{"formula": "Zr3AgZn2", "sg": "P4/mmm", "xc": "r2SCAN", "remark": "without LO-TO splitting", "top zone-centre optical mode [cm-1]": 184}
{"formula": "SrPdZn", "sg": "P-6m2", "xc": "r2SCAN", "theoretical band-gap energy [eV]": 0.00}
{"formula": "LaAgGa2", "sg": "R-3m", "xc": "r2SCAN", "E_form [eV/atom]": -0.52}
{"formula": "BaGeAs2O8", "sg": "C2/m", "case": "(001) in-plane biaxial strain of -1%", "xc": "r2SCAN", "average volume per atom [A^3/atom]": 13.8}
{"formula": "Sr4Ir4AlSnSi2", "sg": "I4mm", "xc": "mBEEF", "D(E) averaged from about 0.4 eV below to about 0.4 eV above E_F [states/eV per atom]": 0.507, "ΔE_mix vs. P4mm Sr2Ir2AlSi and P4mm Sr2Ir2SnSi [meV per atom]": 4.014}
{"formula": "WMo3Te8", "sg": "Imm2", "case": "-1.5% biaxial strain in the (010) plane", "xc": "evGW@r²SCAN", "theoretical direct gap E_g,dir [eV]": 1.228}
{"formula": "ScTiS", "sg": "P4/nmm", "xc": "PBEsol", "D(E) averaged from about 0.2 eV below to about 0.2 eV above E_F [states/eV per atom]": 0.960, "spin polarisation of the electronic states near the Fermi level [%]": -18.25, "modulus of rigidity (Hill average) [GPa]": 55.97, "aggregate Young's modulus Y (VRH) [GPa]": 142.6, "c11 [GPa]": 159.5, "c12 [GPa]": 116.6}
{"formula": "Zr6CuGa", "sg": "Pm-3", "xc": "rSCAN", "average volume per atom [A^3/atom]": 20.2}
{"formula": "MgHfAg4", "sg": "Cmmm", "case": "under 3 GPa", "xc": "r2SCAN", "D(E) averaged from about 0.2 eV below to about 0.2 eV above E_F [states/eV per atom]": 0.374}
{"formula": "CaIn2O4", "sg": "Cmcm", "xc": "SevenNet-l3i5+D3(BJ) (machine-learned potential)", "E_form [eV/atom]": -2.09}
{"formula": "NbV2SiC4", "sg": "P3m1", "xc": "r2SCAN", "average volume per atom [A^3/atom]": 11.8}
{"formula": "TiMo4Al3", "sg": "I4/mmm", "xc": "LDA", "D(E) averaged from about 0.2 eV below to about 0.2 eV above E_F [states/eV per atom]": 0.633}
{"formula": "ordered W0.25Mo0.75Ru", "sg": "P-6m2", "xc": "MACE-MPA-0 (machine-learned potential)", "E_form [eV/atom]": 0.08}
{"formula": "RhCu2Ag2", "sg": "C2/m", "xc": "HSE06", "average volume per atom [A^3/atom]": 14.6}
{"formula": "Ca3Mg2Cu2P4", "sg": "P-3m1", "xc": "r2SCAN", "Debye temperature from elastic constants [K]": 485.9}
{"formula": "RbAu3Si", "sg": "R3m", "case": "(11-20) in-plane biaxial strain of +0.5%", "xc": "N12", "lowest optical phonon frequency at Γ (imaginary shown as negative) [cm-1]": 36.48}
{"formula": "CsRbNa2BrCl3", "sg": "Cm", "xc": "PBEsol", "modulus of rigidity (Hill average) [GPa]": 8.60, "aggregate Young's modulus Y (VRH) [GPa]": 22.09, "Poisson's ratio ν_H in the Hill approximation": 0.284, "longitudinal wave velocity of the polycrystalline aggregate [km/s]": 3.094, "shear sound speed (polycrystalline) [km/s]": 1.699}
{"formula": "Mg2Zn3S3Se2", "sg": "R3m", "case": "on the lattice of Cd2Zn3S3Se2", "xc": "HSE06", "theoretical direct gap E_g,dir [eV]": 2.553}
{"formula": "Zr4B2TeSe", "sg": "P-6m2", "xc": "r2SCAN", "average volume per atom [A^3/atom]": 18.5}
{"formula": "RbSnInBr4Cl2", "sg": "C2", "xc": "WC", "remark": "doubtful: the cell and its end members may not have kept one structure", "ΔE_mix vs. P312 RbSnInCl6 and P312 RbSnInBr6 [meV per atom]": 0.266}
{"formula": "Na2InGaH4", "sg": "Amm2", "case": "+2.4% [001] uniaxial strain", "xc": "PBEsol", "remark": "doubtful: two programs disagree under PBEsol", "average high-frequency dielectric constant": 7.440, "direction-averaged n(0)": 2.728}
{"formula": "ScTiCo4", "sg": "F-43m", "xc": "PBEsol+DMFT", "largest long-lived d-shell local moment in the paramagnetic state [μ_B]": 0.231, "maximum instantaneous local moment of a d shell [μ_B]": 1.640, "m*/m_band": 1.439}
{"formula": "Au2SiSe3", "sg": "Cmc21", "xc": "HSE06", "remark": "doubtful: it relaxed to a cell whose proportions differ from the given one's by over 8%", "average volume per atom [A^3/atom]": 30.2}
{"formula": "HfPtS4", "sg": "P-3m1", "case": "(0001) in-plane biaxial strain of -1%", "xc": "LDA", "remark": "without LO-TO splitting", "top zone-centre optical mode [cm-1]": 346}